rev-vdW-DF2//r2SCAN+rVV10 run on SiH3Cl adsorbed on silanol-terminated α-cristobalite SiO2(101), 4.9 single (non-geminal) silanols per nm², molecularly adsorbed at 0.61 per nm² (remark: the same calculation in r2SCAN+rVV10 missed its lab check) finished: adsorption energy (negative if bound) = -0.34 eV
transition-state theory on optB88-vdW//r2SCAN+rVV10 run on bare (110) face of tungsten, reaction MoCl5 → MoCl4* + Cl* at a full inhibitor layer of 2,2,6,6-tetramethyl-3,5-heptanedione (enol) (bound by Hthd → C11H19O2* + ½ H2; 1.3 per nm²), 1.48 nm² supercell, gas pressure 10 Pa (remark: not checked against measurements; from a constrained structure, not a true saddle; other bonds change too; with estimated vibrations) finished: log10 of the net rate per site in s⁻¹, ignoring competing reactions (250 °C) = 4.1, log10 of the net rate per site in s⁻¹, ignoring competing reactions (400 °C) = 4.1, log10 of the net rate per site in s⁻¹, ignoring competing reactions (550 °C) = 4.0
ωB97M(2)//PBE0-D3(BJ) run on gas-phase reaction AlMe2Cl(OH2) → AlMe2Cl + H2O (remark: this method missed its lab check) finished: bond dissociation enthalpy at 298 K = 79.3 kJ/mol
r2SCAN+rVV10 run on substitutional Co on the W site in freestanding 2H-WS2 monolayer finished: most stable charge with Fermi level in mid gap = 0.00 e
HISS + one-dimensional multiphonon theory with HSE06 coupling run on diamond cubic Si, As_i center, total magnetization (μB): 0 for q = +3, 1 for q = +2 (remark: the same atoms are lower as another defect; it has rearranged away from the named sites; one charge is never the lowest (negative U); the carrier changes its orbital on the way; one vibration describes it poorly; such values missed their lab check badly, and real capture can be far faster) finished: direct multiphonon capture cross-section at 300 K (hole capture at charge +2) = 9.7e-20 cm²
optB88-vdW//rev-vdW-DF2 run on SiHI on the Si-terminated (021) facet of TiSi2 in the C49 structure (axis convention a < c < b) (remark: the same calculation in rev-vdW-DF2 missed its lab check) finished: formation energy (against SiH4(g), HI(g) and H2(g)) = -1.51 eV
r2SCAN run on a-In–Ga–Zn–O with cation ratio In:Ga:Zn = 1:2:1, O atom (bonded to 3 In and 1 Zn; 2.91 Å from the defect) at an O vacancy holding one H (charge +1; as H on metal; the missing O was bonded to 1 In, 2 Ga and 1 Zn; nearest metals Ga at 1.8 Å, In at 2.0 Å, Ga at 2.5 Å, Zn at 2.6 Å and Ga at 3.7 Å) (remark: not checked against measurements; a learned potential made the glass; without the cell's charged background, about 0.2 eV higher per unit of positive charge; with the core hole its sign may differ) finished: initial-state O 1s binding-energy shift (relative to its element's mean in the defect-free film) = -0.28 eV, initial-state O 1s binding-energy shift (relative to the same atom without the defect) = 0.07 eV
r2SCAN+rVV10 run on free-standing (0001) film of 4 cation layers cut from hexagonal (P-3m1) La2O3, indexed using lattice parameters 3.9, 3.9 and 6.1 Å, applied biaxial strain of +2%, nothing adsorbed (remark: not checked against measurements) finished: surface energy (mean of both faces, relative to the equally strained crystal) = 1.1 J/m2, energy relative to the bulk hexagonal (P-3m1) phase without strain = 479.2 meV per cation, energy of the equally strained crystal that it was cut from relative to the bulk hexagonal (P-3m1) phase without strain = 22.0 meV per cation, magnitude of the difference between its faces' vacuum levels = 0.00 eV
r2SCAN ΔSCF on HSE06 geometries run on Si3N4 on the polar faces of Al0.25Ga0.75N, N atom (bonded to 2 Si at 1.64 to 1.65 Å with an angle of 151°; 3.8 Å from the defect's centre; 1.7 Å into the amorphous Si3N4 from the interface at the N face (000-1) of Al0.25Ga0.75N) at an N vacancy (charge -1; 1.4 Å into the amorphous Si3N4 from the interface at the N face (000-1) of Al0.25Ga0.75N) in a stack (remark: atoms' shifts narrowly missed their lab check; one small model of the interface; includes this model's interface dipole) finished: core-level N 1s binding-energy shift (relative to the mean line inside the Al0.25Ga0.75N without the defect) = -1.97 eV
scalar-relativistic r2SCAN run on system of two uncharged Rb atoms in free space, lowest of the calculated electronic states finished: energy of the next electron configuration found above the lowest (0.35 Å apart) = 0.77 eV, energy of the next electron configuration found above the lowest (0.4 Å apart) = 0.89 eV, energy of the next electron configuration found above the lowest (0.45 Å apart) = 0.85 eV, energy of the next electron configuration found above the lowest (0.9 Å apart) = 0.65 eV, energy of the next electron configuration found above the lowest (1 Å apart) = 0.35 eV, energy of the next electron configuration found above the lowest (1.1 Å apart) = 0.02 eV
B2GP-PLYP-D3(BJ)//ωB97X-D3(BJ) run on ZrCl2(OH) → ZrCl(OH) + Cl (gas phase) (remark: not checked against measurements; a ground state's spin is unsure) finished: bond dissociation energy at 0 K = 5.38 eV
r2SCAN run on heavily phosphorus-doped 4H-SiC (P6_3mc) with 0.781% carbon-site substitution (3.8×10²⁰ cm⁻³), charge-neutral periodic doping, quasicubic site bonded to 4 silicon atoms, cell fixed to the undoped r2SCAN lattice, dopant site symmetry 3m, no spin-orbit interaction (remark: not checked against measurements; another form is close in energy, and other methods may prefer it; the mass is rough, as the band is strongly mixed) finished: band velocity relative to the undoped band's (corrected for the array's band folding, at the Fermi surface) = 1
DD-PBE0 on HSE06 geometries run on wurtzite GaN, (V_Ga–V_N) defect complex, charge +3, spin 3/2, about Cs symmetry, nucleus: Ga with 4 N at 1.94 to 1.95 Å, 3.51 Å from the atom with the most spin, mean of 2 alike (remark: a state with opposed spins is lower; the ground state is unsure; the isotropic part lacks core polarization) finished: isotropic ⁶⁹Ga hyperfine coupling a = -3.22 MHz, axial ⁶⁹Ga hyperfine coupling b (A∥ = a + 2b) = 0.20 MHz
PBEsol on r2SCAN+rVV10 geometries run on P4mm KNbO3(001) ferroelectric capacitor with VO2-terminated SrVO3(001) top and bottom electrodes in short circuit, film: 17 cation layers, termination: KO, electrodes: SrVO3 (cubic perovskite) strained to the film, model: abrupt single-domain (remark: not checked against measurements; sensitive to the k-mesh; sensitive to spin; carriers spilled into the film in r2SCAN+rVV10, so barriers and fields reflect a pinned band edge, not the interface) finished: out-of-plane electric field in the film (negative if it opposes the polarization) = -0.6 MV/cm
HSE06 on r2SCAN geometries run on amorphous In-Ga-Zn oxide (In:Ga:Zn = 2:1:2), H atom (neighbours Zn at 1.74 Å (which has 4 O), Zn at 1.95 Å (4 O); nearest O at 2.37 and 2.44 Å) with the most spin in its sphere at interstitial H (charge 0; as H on metal; nearest metals Zn at 1.7 Å, Zn at 2.0 Å, In at 3.1 Å, Ga at 3.1 Å and Zn at 3.3 Å) (remark: a learned potential made the glass; the structure isn't a minimum in HSE06; this form is never the stable one in HSE06) finished: net s spin on the atom (in its PAW sphere) = 0.222 electrons
PBE0-D3(BJ)//ωB97X-D3(BJ) run on gas-phase dissociative ionization e⁻ + Zr(NHMe)(OMe)3 → Zr(OMe)3 + NHMe⁺ (rearranged) + 2 e⁻ (remark: not checked against measurements) finished: thermochemical threshold energy at 0 K = 9.82 eV
harmonic transition-state theory on r2SCAN+rVV10//rev-vdW-DF2 run on the reaction MoO2(C2H5)I* → MoO2I* + C2H5* on Mo(110) (remark: the same calculation in rev-vdW-DF2 missed its lab check on barriers; a bond is so stretched that an adsorbate may be little more than its pieces) finished: log10 of the backward rate constant in s⁻¹ (300 °C, per site at unit coverages) = 4.1
PBEsol + dilute-defect thermodynamics run on tetragonal W5Si3 (I4/mcm), Si excess of 0.2 at.% (remark: the same calculation in r2SCAN missed its lab check on diffusion in compounds; a lower path may exist) finished: effective activation energy at 300 °C of diffusion by the Si antisite-vacancy pair, formation plus migration (along c) = 3.42 eV, effective activation energy at 300 °C of diffusion by the W antisite-vacancy pair, formation plus migration (along c) = 7.44 eV, effective activation energy at 300 °C of diffusion by the W interstitial, formation plus migration (along c) = 8.02 eV
r2SCAN ΔSCF on HSE06 geometries run on Hf0.5Zr0.5O2/SiO2 gate stack on Si(001), O atom (bonded to 2 Si at 1.65 to 1.66 Å with an angle of 145°; 1.7 Å from the defect's centre; 0.1 Å into the Si from the Si/SiO2 interface at the channel's upper face) at a Si dangling bond (backed by two Si and one O) (charge 0; spin moment 1 μB; 0.6 Å into the Si from the Si/SiO2 interface at the channel's upper face) in a stack (remark: atoms' shifts narrowly missed their lab check; one small model of the interface; the mean of any spin-split line) finished: core-level O 1s binding-energy shift (relative to the same atom without the defect) = -0.12 eV
r2SCAN+rVV10//rev-vdW-DF2 run on surface decomposition of CH2N* to CH2* + N* on the Si termination of CoSi2(111) (remark: the same calculation in rev-vdW-DF2 missed its lab check) finished: activation barrier from the adsorbed reactant = 1.93 eV
PBEsol run on non-polar Pbcn phase of Hf0.5Zr0.5O2 with 3.12% of the cations replaced by Zn and 1.56% of the O sites vacant for charge compensation, zero stress, one Zr16Hf15ZnO63 special quasirandom structure (SQS) (remark: not checked against measurements) finished: energy relative to the polar Pca21 phase = 95.2 meV per formula unit
HSE06 on r2SCAN geometries run on underdense amorphous InGaZnO4 of density 5.24 g/cm³, Ga atom (bonded to 4 O; 3.79 Å from the defect) at an O vacancy (charge 0; the missing O was bonded to 1 In, 1 Ga and 1 Zn; nearest metals Ga at 1.4 Å, Zn at 1.8 Å, In at 2.2 Å, Zn at 3.0 Å and In at 3.5 Å) (remark: such values missed their lab check; a learned potential made the glass) finished: quadrupole coupling C_Q of ⁷¹Ga = 13.3 MHz
RPBE run on L12 Al3Sc, Li_Sc center (remark: not checked against measurements) finished: relaxation volume = -2.6 Å³, slope of the formation energy with tensile biaxial strain in the (001) plane = 21 meV/%, slope of the formation energy with tensile strain under uniaxial stress along [100] = 9 meV/%
r2SCAN+rVV10 run on (-111) surface of monoclinic ZrO2, bare at first, after ligand exchange of 3.0 O per nm² at a ratio of 2 F per O, 1.33 nm² slab cell (remark: from a provisional projection) finished: mean ICOHP of the intact back bonds to O before the modification (surface Zr bonded to 1 F of the added atoms) = -3.88 eV, mean ICOHP of the intact back bonds to O after the modification (surface Zr bonded to 1 F of the added atoms) = -4.00 eV
harmonic transition-state theory on RPBE//rev-vdW-DF2 run on dissociation of adsorbed CH3F into adsorbed CH3 and an adsorbed F atom on Si-terminated PtSi(011) (axes b < a < c) finished: log10 of the forward rate constant in s⁻¹ (200 °C) = 6.6, log10 of the forward rate constant in s⁻¹ (300 °C) = 7.5, log10 of the forward rate constant in s⁻¹ (400 °C) = 8.2, log10 of the backward rate constant in s⁻¹ (300 °C, per site at unit coverages) = -18.8, log10 of the reaction probability per collision from the gas (300 °C) = -7.3
RPBE//rev-vdW-DF2 run on tetragonal CuAl2 (I4/mcm), (110)-oriented surface, outer planes as cut: Al/Al2/Al/Cu2 at depths of 0.0/1.4/2.7/3.5 Å, axes: 6.0 × 6.0 × 4.9 Å (remark: not checked against measurements) finished: work function = 4.2 eV
RPBE run on Cl substituting for Ti at the coincidence interface of C54 TiSi2(001) with bcc Ta(110), interfacial solute concentration 1 atom per 1.18 nm², surface meshes matched 6:15, azimuthal rotation 10.7°, epitaxial strains in Ta of 1.6% and 0.2%, Miller indices for a < b < c (remark: the same calculation in r2SCAN missed its lab check; an idealized interface, with no sites tried inside the Ta; the conductor would break within itself first) finished: Rice-Wang change in the work of separation per solute atom (negative if embrittling) (solute on the TiSi2 fracture surface) = -2.60 eV
transition-state theory on ωB97M-V//PBE0-D3(BJ) run on the gas-phase reaction NbCl5 + H2O → NbCl4(OH) + HCl (remark: not checked against measurements; the barrier from the reactants' complex may be much higher) finished: log10 of the rate per molecule in s⁻¹ under 100 Pa of the co-reactant (200 °C) = 1.3, log10 of the rate per molecule in s⁻¹ under 100 Pa of the co-reactant (300 °C) = 1.6, log10 of the rate per molecule in s⁻¹ under 100 Pa of the co-reactant (400 °C) = 1.9
r2SCAN+rVV10 run on clean GaAs(001) with the β2(2×4) reconstruction, reaction Zn(CH3)2(g) → ZnCH3* + CH3* (dissociative adsorption) at the two atoms of one dimer (bare As and bare As), top-dimer site, 2.55 nm² simulation cell finished: length of the new Zn-As bond in the product = 2.38 Å, length of the new C-As bond in the product = 1.99 Å
ωB97M-V//ωB97X-D3(BJ) run on the gas-phase dissociation CuCp(OH2)⁺ (rearranged) → CuCp + H2O⁺ (remark: not checked against measurements) finished: dissociation energy at 0 K = 6.48 eV
scalar-relativistic r2SCAN run on isolated neutral Be–Hg diatomic system, different orbitals for different spins, lowest state found finished: expectation value of S² (0.45 Å apart) = 2.01, expectation value of S² (0.5 Å apart) = 2.01, expectation value of S² (0.6 Å apart) = 2.02, expectation value of S² (0.7 Å apart) = 2.11, expectation value of S² (0.8 Å apart) = 2.01, expectation value of S² (0.9 Å apart) = 2.01
ωB97M-V/SMD//B3LYP-D4 run on gallium silicate model compound Si(OH)3-OGa(OH)2(H2O) undergoing neutral Si–O hydrolysis in aqueous medium, associative pathway in pure water, 3 extra explicit H2O (remark: this method missed its lab check; includes the metal's uptake of water; the metal may hold too few waters; forms with a further bridge, which can be much lower, were left out) finished: electronic energy of the product complex relative to the separated reactants = -56.0 kJ/mol